Q: What does r²SCAN give for NaGeSi5 in No. 62?
A: The magnetic moment is 0.00 μB per atom.